Calculated properties

According to r2SCAN+rVV10, aluminum oxychloride (AlOCl) in Pmmn, no. 59 (+1% uniaxial strain along [100]) has a lowest optical phonon at the zone centre (negative if imaginary) of 131.1 cm⁻¹. At the GGA-PBE level, Ru$_{3}$Mo$_{2}$ in R$\bar{3}$m, no. 166 (+1% biaxial strain in the (10-10) plane) shows a density of states within about 0.2 eV of the Fermi level of 1.247 states/eV per atom, an energy relative to the unstrained cell of 3.834 meV/atom and a mean in-plane stress, positive in tension of 4.414 GPa. At the r²SCAN level, Mo$_{2}$ZrHfSi$_{2}$ in Pmc2$_{1}$, no. 26 (-0.8% biaxial strain in the (001) plane) shows a volume of 16.5 Å³/atom. According to WC, K5Cl3Br2 in R-3m (+1.2% shear strain between [0001] and [11-20]) has a mean electron mass of 0.42 m_e. At the MACE-MPA-0 (machine-learned potential) level, ZrTeS$_{5}$ in Amm2, no. 38 shows a volume of 32.0 Å³/atom. At the GGA-PBE level, PbSiC$_{2}$ in R3m, no. 160 shows an elastic constant C33 of 318.6 GPa and an elastic constant C44 of 76.22 GPa. According to PBE+D3(BJ), MoW$_{3}$S$_{8}$ in P$\bar{6}$m2, no. 187 (+2.4% uniaxial strain along [0001], other dimensions held) (remark: without LO-TO splitting) has a top optical phonon of 465 cm-1. At the GW (G₀W₀@PBE) level, SnGeO4 in Pmn21 shows a computed band gap of 2.09 eV.